Relaxed structures from a DFT study of Sn on Sb's site in Al8SbAs7 (F-43m)

They can include metastable forms and reference structures, such as a clean host or a free molecule. Learned potentials proposed many of the starting structures, and made any amorphous part.

A periodic cell (Al32As28Sb3Sn, charge -1), relaxed in r2SCAN with forces of up to 0.12 eV/Å left:
64
Lattice="0 11.485 0 -11.485 0 0 0 0 11.485" pbc="T T T"
As -8.616 2.873 0.009
Sb -5.746 5.745 0
As -2.875 8.614 0
Al -4.305 1.433 1.432
Al -1.435 4.302 1.43
Al -10.055 7.184 1.431
Al -7.186 10.054 1.43
Al -10.022 1.468 1.48
Al -7.241 4.25 1.49
Al -4.249 7.241 1.487
Al -1.464 10.026 1.457
As -8.606 0.005 2.879
As -5.74 2.873 2.87
As 0 2.884 2.881
As -8.616 5.749 2.871
As -2.873 5.74 2.867
As -5.749 8.617 2.868
As -0.004 8.614 2.868
As -2.875 11.483 2.87
Al -1.493 7.242 4.241
Al -4.248 9.997 4.243
Al -1.437 1.432 4.3
Al -7.24 1.496 4.252
Al -9.995 4.252 4.254
Al -4.312 4.311 4.307
Al -7.178 7.178 4.308
Al -10.057 10.053 4.298
As -0.003 0 5.739
As -2.876 2.872 5.735
As -5.747 5.742 5.742
Sb -0.01 5.745 5.74
As -8.618 8.614 5.735
As -2.873 8.616 5.744
Sb -5.747 11.483 5.739
As -8.623 2.868 5.754
Al -10.063 1.426 7.192
Al -4.258 1.494 7.234
Al -1.496 4.247 7.236
Al -7.181 4.307 7.176
Al -9.995 7.23 7.233
Al -4.313 7.176 7.173
Al -7.242 9.994 7.236
Al -1.435 10.054 7.181
As -2.885 0.003 8.601
As -5.759 2.867 8.617
As -0.015 2.872 8.612
As -8.622 5.729 8.616
As -2.877 5.748 8.612
As -5.74 8.614 8.611
As 0 8.604 8.601
As -8.617 11.475 8.612
Al -1.486 1.466 10.017
Al -4.258 4.249 9.99
Al -7.24 7.231 9.987
Al -10.023 10.004 10.018
Al -7.196 1.425 10.058
Al -10.063 4.292 10.058
Al -1.437 7.183 10.051
Al -4.305 10.051 10.051
Sn -11.478 0.012 11.475
As -5.744 0 11.483
As -2.885 2.883 11.48
As -0.003 5.745 11.483
As -8.605 8.604 11.479

A periodic cell (Al32As28Sb3Sn, charge +1, atomic moments summing to 1 μB), relaxed in r2SCAN:
64
Lattice="0 11.485 0 -11.485 0 0 0 0 11.485" pbc="T T T"
As -5.743 -0.001 -0.001
As -2.87 2.863 0.023
Sb -5.751 5.74 0.005
As -8.627 8.619 0.024
As -2.896 8.593 0.003
Sn -0.055 11.437 0.038
Al -4.317 1.412 1.441
Al -1.438 4.327 1.433
Al -10.077 7.17 1.441
Al -7.161 10.051 1.433
Al -9.945 1.542 1.476
Al -7.243 4.245 1.498
Al -4.26 7.229 1.507
Al -1.535 9.954 1.529
As -5.739 2.868 2.864
As -0.025 2.86 2.86
As -8.62 5.749 2.863
As -2.882 5.731 2.879
As -5.757 8.608 2.879
As -0.007 8.594 2.889
As -8.628 11.462 2.862
As -2.895 11.48 2.889
Al -7.245 1.509 4.238
Al -9.981 4.245 4.238
Al -1.445 1.413 4.31
Al -4.322 4.306 4.311
Al -7.182 7.167 4.311
Al -1.512 7.233 4.256
Al -10.076 10.043 4.311
Al -4.257 9.978 4.258
As -0.005 0 5.74
As -8.615 2.875 5.744
As -2.87 2.87 5.728
As -5.745 5.743 5.74
Sb -0.01 5.742 5.743
As -8.619 8.618 5.728
Sb -5.75 11.48 5.745
As -2.88 8.609 5.758
Al -10.057 1.432 7.156
Al -4.242 1.512 7.235
Al -7.174 4.316 7.167
Al -1.508 4.251 7.232
Al -9.978 7.247 7.236
Al -4.319 7.172 7.178
Al -7.24 9.982 7.233
Al -1.436 10.054 7.163
As -8.595 0.031 8.59
As -11.46 2.894 8.589
As -5.746 2.876 8.609
As -8.613 5.742 8.61
As -2.869 5.755 8.613
As -5.736 8.621 8.614
As -0.023 8.623 8.625
As -2.868 11.466 8.624
Al -1.488 1.551 9.938
Al -9.938 10.003 9.94
Al -7.159 1.433 10.05
Al -10.057 4.329 10.05
Al -4.244 4.252 9.973
Al -7.239 7.246 9.974
Al -1.445 7.175 10.071
Al -4.315 10.044 10.072
As -8.598 2.891 11.449
As -0.005 5.745 11.483

A periodic cell (Al32As28Sb3Sn, charge +3), relaxed in r2SCAN:
64
Lattice="0 11.485 0 -11.485 0 0 0 0 11.485" pbc="T T T"
As -2.86 2.842 0.044
Sb -5.75 5.738 0.011
As -0.009 5.742 0.002
As -8.648 8.63 0.044
As -2.901 8.587 0.001
As -5.748 11.481 0.002
Sn -0.078 11.407 0.074
Al -4.328 1.394 1.446
Al -1.438 4.34 1.435
Al -10.096 7.161 1.446
Al -7.148 10.051 1.434
Al -9.878 1.611 1.501
Al -7.241 4.249 1.51
Al -4.255 7.234 1.519
Al -1.571 9.919 1.569
As -0.048 2.844 2.859
As -5.73 2.87 2.858
As -2.889 5.723 2.882
As -8.62 5.76 2.858
As -5.767 8.601 2.882
As -0.006 8.586 2.898
As -8.645 11.441 2.858
As -2.903 11.483 2.898
Al -7.242 1.535 4.228
Al -9.955 4.249 4.229
Al -1.451 1.395 4.323
Al -4.324 4.309 4.318
Al -7.181 7.166 4.318
Al -1.525 7.232 4.251
Al -10.094 10.038 4.323
Al -4.257 9.966 4.25
As -8.614 2.876 5.744
As -2.866 2.869 5.724
As -5.748 5.742 5.741
Sb -0.019 5.738 5.745
As -8.621 8.624 5.724
Sb -5.751 11.472 5.744
As -0.007 11.481 5.743
As -2.89 8.601 5.759
Al -10.059 1.43 7.136
Al -1.439 10.05 7.141
Al -4.233 1.532 7.237
Al -1.516 4.248 7.236
Al -7.168 4.321 7.163
Al -4.324 7.166 7.175
Al -9.956 7.256 7.237
Al -7.24 9.974 7.235
As -8.582 0.059 8.575
As -11.429 2.907 8.576
As -5.749 2.874 8.609
As -8.614 5.74 8.609
As -2.866 5.759 8.614
As -5.73 8.624 8.615
As -0.05 8.627 8.638
As -2.862 11.439 8.639
Al -1.502 1.61 9.87
Al -9.877 9.985 9.868
Al -4.232 4.246 9.95
Al -7.242 7.257 9.951
Al -7.142 1.43 10.055
Al -10.059 4.347 10.055
Al -1.451 7.162 10.089
Al -4.327 10.038 10.089
As -8.583 2.906 11.426

A periodic cell (Al32As28Sb3Sn, atomic moments summing to 0.5 μB), relaxed in r2SCAN:
64
Lattice="0 11.485 0 -11.485 0 0 0 0 11.485" pbc="T T T"
As -2.915 2.904 0.012
Sb -5.76 5.737 0.001
As -0.012 5.745 0
As -8.588 8.58 0.017
As -2.895 8.599 0.001
As -5.747 11.481 0.001
Al -4.318 1.426 1.437
Al -1.454 4.319 1.428
Al -10.069 7.174 1.437
Al -7.165 10.037 1.432
Al -9.97 1.504 1.454
Al -7.251 4.244 1.495
Al -4.263 7.228 1.499
Al -1.511 9.982 1.5
As -0.03 2.847 2.845
As -5.754 2.864 2.868
As -8.631 5.739 2.87
As -2.884 5.738 2.881
As -5.751 8.606 2.885
As -0.013 8.597 2.881
As -8.635 11.46 2.852
As -2.896 11.478 2.881
Al -7.26 1.496 4.241
Al -9.999 4.231 4.239
Al -1.452 1.413 4.306
Al -4.326 4.305 4.309
Al -7.189 7.166 4.311
Al -1.51 7.24 4.258
Al -10.078 10.041 4.307
Al -4.253 9.984 4.262
As -8.637 2.857 5.749
As -2.882 2.867 5.729
As -5.752 5.741 5.741
Sb -0.018 5.732 5.74
As -8.628 8.611 5.731
Sb -5.765 11.475 5.741
As -0.012 11.481 5.742
As -2.872 8.62 5.768
Al -10.075 1.421 7.187
Al -4.256 1.498 7.237
Al -1.515 4.245 7.237
Al -7.19 4.307 7.162
Al -9.998 7.242 7.242
Al -4.319 7.174 7.176
Al -7.251 9.98 7.239
Al -1.434 10.064 7.197
As -8.612 0.001 8.606
As -2.875 0.009 8.63
As -5.762 2.874 8.601
As -0.012 2.882 8.604
As -8.625 5.733 8.603
As -2.881 5.753 8.612
As -5.741 8.613 8.613
As -0.002 8.63 8.639
Al -7.173 1.421 10.042
Al -1.499 1.544 10.032
Al -10.075 4.316 10.042
Al -4.271 4.259 9.981
Al -7.237 7.224 9.98
Al -9.941 10.002 10.042
Al -1.446 7.179 10.06
Al -4.313 10.049 10.058
As -8.611 2.881 11.45
Sn -0.066 11.44 11.46

A periodic cell (Al32As28Sb3Sn, charge +2, atomic moments summing to 0.5 μB), relaxed in r2SCAN:
64
Lattice="0 11.485 0 -11.485 0 0 0 0 11.485" pbc="T T T"
As -2.892 2.881 0.031
Sb -5.753 5.739 0.002
As -0.006 5.745 0
As -8.608 8.597 0.033
As -2.901 8.588 0.003
Sn -0.095 11.396 0.007
As -5.744 11.483 0
Al -4.321 1.408 1.441
Al -1.448 4.342 1.429
Al -10.082 7.167 1.442
Al -7.146 10.041 1.43
Al -9.893 1.592 1.488
Al -7.24 4.25 1.503
Al -4.261 7.228 1.515
Al -1.552 9.936 1.553
As -0.049 2.838 2.84
As -8.648 11.44 2.843
As -5.739 2.867 2.859
As -8.622 5.75 2.86
As -2.886 5.732 2.887
As -5.757 8.603 2.888
As -0.008 8.587 2.893
As -2.902 11.481 2.892
Al -7.245 1.522 4.231
Al -9.968 4.243 4.23
Al -1.452 1.397 4.318
Al -4.324 4.307 4.315
Al -7.182 7.165 4.315
Al -1.518 7.239 4.261
Al -10.092 10.037 4.319
Al -4.25 9.972 4.262
As -8.625 2.865 5.739
As -2.868 2.869 5.723
As -5.747 5.742 5.739
Sb -0.017 5.734 5.739
As -8.62 8.62 5.724
Sb -5.754 11.473 5.739
As -0.006 11.483 5.744
As -2.877 8.612 5.769
Al -10.063 1.427 7.157
Al -4.231 1.522 7.239
Al -1.513 4.249 7.235
Al -7.174 4.315 7.157
Al -4.32 7.17 7.176
Al -9.968 7.258 7.24
Al -7.24 9.978 7.235
Al -1.43 10.059 7.17
As -8.587 0.037 8.584
As -11.454 2.902 8.584
As -5.749 2.878 8.598
As -8.613 5.739 8.598
As -2.867 5.759 8.611
As -5.731 8.622 8.611
As -0.025 8.635 8.647
As -2.856 11.464 8.645
Al -7.144 1.427 10.041
Al -1.493 1.609 9.952
Al -10.063 4.344 10.041
Al -4.247 4.259 9.962
Al -7.232 7.243 9.961
Al -9.878 9.998 9.954
Al -1.447 7.17 10.079
Al -4.319 10.042 10.078
As -8.59 2.899 11.422

A periodic cell (Al64As56Sb7Sn, charge +1, atomic moments summing to 1 μB), relaxed in r2SCAN:
128
Lattice="-11.485 0 11.485 0 11.485 11.485 -11.485 11.485 0" pbc="T T T"
Sb -5.744 5.745 0.009
As -8.608 8.613 0.029
As -2.87 0.029 2.875
As -5.733 2.868 2.872
As -0.008 2.859 2.865
As -8.607 5.744 2.876
As -2.864 5.725 2.867
As -11.454 8.605 2.89
As -5.738 8.603 2.876
As -8.575 11.454 2.914
Al -4.308 4.311 4.31
Al -7.169 7.171 4.316
Al -10.041 10.05 4.344
Al -12.908 12.921 4.331
Sb -5.742 0.013 5.744
As -8.613 2.87 5.749
As -2.869 2.873 5.741
Sb -11.475 5.743 5.742
As -5.738 5.737 5.745
Sb -0.01 5.744 5.745
As -2.868 8.608 5.744
Sb -5.745 11.469 5.741
As -14.358 8.615 5.752
As -8.606 8.602 5.752
As -11.484 11.482 5.753
As -8.618 14.357 5.754
Al -7.174 4.312 7.174
Al -9.989 7.233 7.248
Al -4.31 7.175 7.172
Al -7.235 9.987 7.247
Al -12.916 10.053 7.183
Al -10.053 12.916 7.184
Al -15.726 12.984 7.245
Al -12.981 15.732 7.245
As -8.616 0.033 8.614
As -5.747 2.873 8.616
As -8.616 5.725 8.621
As -14.361 5.752 8.613
As -2.871 5.751 8.616
As -17.224 8.619 8.618
As -11.49 8.611 8.616
As -5.736 8.605 8.619
As -0.024 8.627 8.622
As -14.356 11.48 8.616
As -8.613 11.487 8.616
As -2.915 11.472 8.571
As -11.482 14.356 8.617
As -5.758 14.36 8.612
As -8.622 17.226 8.62
Al -7.243 7.236 9.991
Al -9.992 9.99 9.991
Al -4.324 10.063 10.046
Al -12.978 12.978 9.995
Al -15.728 15.732 9.991
Al -10.067 4.307 10.053
Al -12.918 7.176 10.053
Al -15.79 10.057 10.058
Al -18.645 12.924 10.063
Al -7.179 12.918 10.054
Al -10.055 15.79 10.058
Al -12.915 18.648 10.06
Sn -11.51 0.057 11.467
As -8.628 2.854 11.481
As -11.486 5.741 11.483
Sb -5.742 5.743 11.48
As -14.354 8.613 11.48
As -8.615 8.612 11.49
As -2.859 8.63 11.47
As -17.225 11.485 11.487
Sb -11.484 11.483 11.486
As -5.747 11.484 11.485
As -14.357 14.356 11.492
As -8.613 14.355 11.483
As -11.485 17.223 11.489
Al -12.916 4.306 12.9
Al -10.057 7.177 12.912
Al -18.635 10.052 12.928
Al -7.18 10.055 12.914
Al -15.792 12.917 12.917
Al -4.319 12.926 12.899
Al -12.918 15.792 12.918
Al -10.05 18.64 12.922
Al -15.723 7.234 12.98
Al -12.979 9.992 12.979
Al -21.419 12.941 13.049
Al -9.993 12.98 12.979
Al -18.722 15.732 12.99
Al -7.236 15.728 12.982
Al -15.735 18.723 12.99
Al -12.992 21.431 13.048
As -8.618 5.746 14.354
As -11.48 8.613 14.353
As -5.751 8.615 14.356
As -14.356 11.49 14.355
As -8.613 11.48 14.354
As -17.221 14.356 14.354
As -11.49 14.357 14.356
As -14.356 17.226 14.355
Al -12.979 7.237 15.724
Al -15.728 9.989 15.731
Al -7.242 12.983 15.726
Al -21.469 15.733 15.737
Al -9.988 15.73 15.731
Al -12.987 18.716 15.744
Al -15.737 21.459 15.738
Al -10.057 10.057 15.788
Al -12.92 12.921 15.79
Al -18.705 12.989 15.754
Al -15.801 15.802 15.795
Al -18.664 18.657 15.796
As -8.619 8.617 17.221
As -11.487 11.486 17.218
As -14.363 14.36 17.213
As -17.233 17.232 17.226
Al -12.928 10.066 18.642
Al -10.071 12.93 18.644
Al -15.758 12.992 18.7
Al -12.994 15.743 18.709
Al -18.664 15.803 18.661
Al -21.471 18.724 18.722
Al -15.802 18.658 18.661
Al -18.721 21.461 18.719
As -11.493 14.366 20.083
Al -13.03 12.968 21.409
Al -21.421 21.431 21.448
Al -15.745 15.74 21.465
Al -18.719 18.719 21.472
As -14.363 14.358 22.959

A periodic cell (Al64As56Sb7Sn, charge +2, atomic moments summing to 0.5 μB), relaxed in r2SCAN:
128
Lattice="-11.485 0 11.485 0 11.485 11.485 -11.485 11.485 0" pbc="T T T"
Sb -5.746 5.75 0.012
As -8.606 8.608 0.045
As -2.853 0.035 2.86
As -5.728 2.866 2.876
As -0.013 2.868 2.87
As -8.6 5.732 2.885
As -2.866 5.727 2.869
As -11.439 8.6 2.894
As -5.739 8.601 2.881
As -8.573 11.454 2.919
Al -4.307 4.312 4.312
Al -7.166 7.166 4.321
Al -12.901 12.921 4.336
Al -10.033 10.05 4.353
Sb -5.742 0.021 5.744
As -2.871 2.871 5.74
As -5.737 5.735 5.749
Sb -0.014 5.749 5.745
Sb -11.473 5.75 5.742
As -2.872 8.605 5.746
Sb -5.749 11.474 5.742
As -8.61 2.868 5.754
As -14.353 8.621 5.754
As -8.602 8.598 5.756
As -11.48 11.482 5.755
As -8.62 14.358 5.755
Al -7.175 4.312 7.177
Al -4.311 7.172 7.175
Al -12.912 10.058 7.187
Al -10.052 12.914 7.186
Al -12.979 15.722 7.245
Al -9.989 7.234 7.254
Al -7.236 9.984 7.251
Al -15.722 12.982 7.253
As -8.632 0.039 8.629
As -5.75 2.872 8.616
As -8.616 5.725 8.623
As -2.874 5.742 8.615
As -14.365 5.762 8.61
As -17.223 8.623 8.62
As -11.492 8.615 8.619
As -5.736 8.603 8.619
As -0.039 8.623 8.619
As -14.354 11.479 8.621
As -8.613 11.489 8.618
As -2.917 11.476 8.57
As -11.479 14.354 8.618
As -5.763 14.363 8.609
As -8.624 17.226 8.62
Al -7.248 7.238 9.991
Al -9.993 9.99 9.993
Al -4.327 10.066 10.041
Al -12.979 12.98 9.995
Al -15.731 15.722 9.994
Al -10.071 4.313 10.056
Al -12.92 7.18 10.054
Al -15.791 10.061 10.062
Al -18.644 12.923 10.07
Al -7.179 12.917 10.053
Al -10.055 15.786 10.06
Al -12.917 18.631 10.059
Sn -11.517 0.089 11.466
As -8.627 2.861 11.478
As -11.49 5.747 11.483
Sb -5.742 5.749 11.479
As -14.356 8.617 11.48
As -8.616 8.616 11.492
As -2.86 8.627 11.458
As -17.226 11.485 11.491
Sb -11.486 11.489 11.488
As -5.746 11.485 11.481
As -14.358 14.354 11.495
As -8.613 14.353 11.481
As -11.483 17.217 11.491
Al -12.917 4.313 12.9
Al -10.06 7.181 12.91
Al -18.63 10.054 12.936
Al -7.183 10.062 12.909
Al -15.794 12.917 12.919
Al -4.322 12.925 12.894
Al -12.916 15.787 12.918
Al -10.043 18.619 12.929
Al -15.72 7.238 12.983
Al -12.981 9.991 12.98
Al -9.993 12.981 12.981
Al -18.726 15.73 12.995
Al -7.233 15.715 12.982
Al -15.734 18.722 12.996
Al -12.989 21.39 13.047
Al -21.412 12.948 13.061
As -8.619 5.756 14.354
As -11.48 8.616 14.353
As -5.754 8.622 14.351
As -14.359 11.492 14.356
As -8.616 11.48 14.353
As -17.223 14.359 14.355
As -11.492 14.355 14.358
As -14.353 17.226 14.352
Al -12.981 7.24 15.72
Al -15.728 9.987 15.732
Al -7.247 12.981 15.721
Al -21.465 15.734 15.737
Al -9.99 15.719 15.736
Al -12.991 18.713 15.744
Al -15.731 21.448 15.732
Al -10.063 10.063 15.786
Al -12.924 12.92 15.789
Al -18.708 12.991 15.754
Al -15.803 15.804 15.794
Al -18.662 18.658 15.797
As -8.623 8.623 17.217
As -11.493 11.488 17.218
As -14.366 14.364 17.21
As -17.234 17.234 17.224
Al -12.935 10.069 18.636
Al -10.079 12.928 18.641
Al -15.759 12.994 18.699
Al -13.001 15.743 18.707
Al -18.665 15.805 18.657
Al -21.466 18.72 18.72
Al -15.805 18.66 18.655
Al -18.728 21.45 18.724
As -11.492 14.375 20.08
Al -13.037 12.978 21.4
Al -21.418 21.388 21.446
Al -15.746 15.739 21.457
Al -18.719 18.716 21.465
As -14.369 14.366 22.962

A periodic cell (Al64As56Sb7Sn, charge -1), relaxed in r2SCAN:
128
Lattice="-11.485 0 11.485 0 11.485 11.485 -11.485 11.485 0" pbc="T T T"
As -2.876 2.875 -0.002
As -5.737 2.87 2.87
As -2.872 5.736 2.872
As -8.617 5.75 2.868
As -5.751 8.614 2.871
As -11.483 14.361 2.877
Al -4.313 4.311 4.312
Al -7.176 7.175 4.311
Al -10.054 10.055 4.292
Al -12.918 12.918 4.296
As -8.616 2.87 5.748
As -2.87 2.87 5.737
As -5.745 5.742 5.744
As -14.356 8.612 5.748
As -8.616 8.616 5.735
As -11.486 11.484 5.737
Sb -5.743 11.487 5.743
As -8.613 14.356 5.747
Sb -11.483 17.226 5.743
As -2.871 8.614 5.751
Al -7.176 4.31 7.176
Al -9.988 7.236 7.234
Al -4.312 7.175 7.176
Al -7.235 9.988 7.234
Al -12.915 10.056 7.17
Al -10.055 12.915 7.169
Al -15.735 12.983 7.236
Al -12.983 15.736 7.236
As -5.748 2.87 8.616
As -14.355 5.745 8.614
As -8.615 5.737 8.615
As -2.869 5.75 8.617
As -17.222 8.612 8.613
As -11.49 8.612 8.613
As -5.736 8.616 8.616
As -14.357 11.479 8.614
As -8.613 11.489 8.613
As -11.48 14.356 8.613
As -5.747 14.356 8.613
As -8.612 17.221 8.612
Al -7.234 7.236 9.988
Al -9.99 9.99 9.99
Al -12.98 12.98 9.99
Al -15.734 15.736 9.988
Al -10.052 4.295 10.052
Al -12.915 7.17 10.056
Al -15.8 10.055 10.056
Al -4.294 10.054 10.053
Al -18.675 12.918 10.052
Al -7.169 12.915 10.055
Al -10.055 15.801 10.055
Al -12.916 18.677 10.054
As -11.485 5.735 11.485
As -14.358 8.611 11.481
As -8.613 8.612 11.49
As -17.234 11.484 11.485
Sb -11.485 11.484 11.486
As -5.737 11.484 11.486
As -20.094 14.36 11.488
As -14.357 14.356 11.49
As -8.613 14.356 11.481
Sb -17.227 17.226 11.488
As -11.485 17.231 11.485
Sb -5.742 17.226 11.483
As -14.361 20.093 11.49
Sn -11.483 22.963 11.485
Al -12.919 4.297 12.919
Al -10.056 7.17 12.915
Al -18.676 10.054 12.917
Al -7.17 10.056 12.915
Al -21.51 12.95 12.946
Al -15.801 12.915 12.915
Al -4.296 12.919 12.918
Al -12.915 15.8 12.915
Al -10.054 18.678 12.915
Al -12.951 21.509 12.95
Al -15.737 7.235 12.983
Al -12.981 9.99 12.981
Al -9.99 12.98 12.98
Al -18.724 15.73 12.973
Al -7.236 15.737 12.983
Al -15.731 18.724 12.973
As -8.613 5.746 14.356
As -11.481 8.611 14.358
As -5.747 8.612 14.357
As -20.096 11.489 14.358
As -14.358 11.488 14.358
As -8.613 11.479 14.358
As -17.222 14.355 14.357
As -11.49 14.356 14.357
As -14.357 17.221 14.357
As -11.49 20.094 14.36
As -14.363 22.967 14.363
Al -12.983 7.235 15.737
Al -15.737 9.987 15.736
Al -18.724 12.971 15.73
Al -7.235 12.982 15.735
Al -21.482 15.731 15.731
Al -9.988 15.736 15.734
Al -12.972 18.724 15.731
Al -15.731 21.481 15.731
Al -10.056 10.055 15.801
Al -12.915 12.915 15.801
Al -15.793 15.793 15.794
Al -18.661 18.66 15.794
As -8.613 8.612 17.222
As -11.484 11.484 17.234
As -14.356 14.355 17.224
As -17.226 17.227 17.227
Sb -11.488 17.226 17.227
Sb -17.227 22.967 17.228
Al -12.918 10.053 18.676
Al -10.052 12.918 18.675
Al -15.73 12.971 18.725
Al -12.971 15.73 18.725
Al -18.659 15.794 18.659
Al -21.482 18.722 18.723
Al -15.793 18.66 18.661
Al -18.723 21.48 18.723
As -14.358 11.488 20.097
As -11.487 14.358 20.096
As -22.965 20.092 20.093
As -20.092 22.966 20.092
Al -12.946 12.948 21.511
Al -15.731 15.73 21.482
Al -18.723 18.722 21.482
Al -21.504 21.507 21.504
As -20.093 20.093 22.964

A periodic cell (Al64As56Sb7Sn, charge +1, atomic moments summing to 1 μB), relaxed in r2SCAN:
128
Lattice="-11.485 0 11.485 0 11.485 11.485 -11.485 11.485 0" pbc="T T T"
Sn -0.031 0.046 0.031
Sb -5.746 5.744 0.011
As -8.616 8.619 0.032
As -2.866 0.011 2.866
As -5.732 2.868 2.872
As 0 2.863 2.864
As -8.607 5.743 2.877
As -2.867 5.726 2.87
As -11.466 8.603 2.885
As -5.741 8.604 2.877
As -8.587 11.466 2.9
Al -4.309 4.308 4.313
Al -7.169 7.17 4.318
Al -10.049 10.053 4.331
Al -12.905 12.912 4.317
Sb -5.744 0.011 5.746
As -8.611 2.869 5.748
As -2.867 2.866 5.733
Sb -11.474 5.744 5.743
As -5.74 5.737 5.745
Sb -0.008 5.742 5.747
As -8.611 8.608 5.743
As -2.871 8.607 5.745
Sb -5.745 11.469 5.742
As -14.358 8.617 5.754
As -11.483 11.483 5.753
As -8.614 14.359 5.755
Al -7.173 4.309 7.175
Al -9.988 7.238 7.246
Al -4.312 7.172 7.173
Al -7.24 9.988 7.244
Al -12.913 10.052 7.183
Al -10.052 12.916 7.182
Al -15.724 12.98 7.242
Al -12.98 15.725 7.241
As -8.621 0.032 8.623
As -11.478 2.883 8.602
As -5.744 2.871 8.612
As -8.613 5.733 8.614
As -2.873 5.744 8.61
As -14.359 5.753 8.614
As -17.225 8.621 8.62
As -11.489 8.611 8.618
As -5.74 8.608 8.613
As -0.031 8.622 8.622
As -14.353 11.479 8.618
As -8.614 11.489 8.617
As -2.901 11.47 8.586
As -11.479 14.355 8.618
As -5.757 14.359 8.612
As -8.62 17.227 8.619
Al -7.243 7.238 9.99
Al -9.992 9.99 9.992
Al -12.977 12.978 9.996
Al -15.726 15.727 9.991
Al -10.056 4.317 10.056
Al -12.915 7.175 10.056
Al -15.789 10.054 10.059
Al -4.329 10.055 10.051
Al -18.643 12.925 10.065
Al -7.18 12.917 10.053
Al -10.055 15.792 10.057
Al -12.924 18.641 10.06
As -8.601 2.884 11.477
As -11.485 5.741 11.486
Sb -5.741 5.742 11.476
As -14.355 8.61 11.481
As -8.616 8.612 11.489
As -2.886 8.602 11.468
As -17.221 11.485 11.489
Sb -11.484 11.482 11.488
As -5.75 11.485 11.485
As -14.354 14.355 11.493
As -8.614 14.357 11.481
As -2.87 14.353 11.483
As -11.484 17.225 11.488
Al -12.911 4.308 12.91
Al -10.056 7.177 12.915
Al -18.636 10.056 12.93
Al -7.182 10.053 12.914
Al -15.79 12.916 12.919
Al -4.317 12.915 12.907
Al -12.916 15.792 12.918
Al -10.055 18.64 12.927
Al -15.724 7.233 12.983
Al -12.981 9.99 12.979
Al -21.413 12.978 13.007
Al -9.992 12.98 12.978
Al -18.714 15.742 12.994
Al -7.238 15.725 12.983
Al -15.742 18.718 12.993
Al -13.003 21.425 13
As -8.618 5.752 14.357
As -11.483 8.612 14.354
As -5.753 8.617 14.357
As -14.356 11.488 14.357
As -8.616 11.481 14.354
As -17.219 14.356 14.358
As -11.49 14.357 14.356
As -14.357 17.221 14.357
Al -12.981 7.234 15.727
Al -15.728 9.987 15.731
Al -7.24 12.98 15.727
Al -21.468 15.735 15.738
Al -9.988 15.727 15.731
Al -12.995 18.717 15.743
Al -15.737 21.47 15.737
Al -10.057 10.055 15.786
Al -12.918 12.918 15.789
Al -18.709 12.992 15.75
Al -15.801 15.8 15.798
Al -18.665 18.663 15.799
As -8.622 8.622 17.226
As -11.487 11.485 17.219
As -14.36 14.357 17.216
As -17.231 17.234 17.226
Al -12.926 10.061 18.64
Al -10.066 12.922 18.644
Al -15.753 12.993 18.705
Al -12.997 15.743 18.711
Al -18.661 15.805 18.659
Al -21.472 18.725 18.724
Al -15.804 18.661 18.66
Al -18.725 21.473 18.724
Al -13.013 12.98 21.418
Al -21.434 21.435 21.441
Al -15.743 15.739 21.464
Al -18.722 18.723 21.47
